Simulation summary

SCAN gives As1 Ga4 P1 Sb2 (space group I-4) (remark: doubtful: it includes the strain energy of another functional's geometry) a Ga2AsSb–Ga2PSb mixing energy (I-42d endmembers as reference) of 1.139 meV/atom.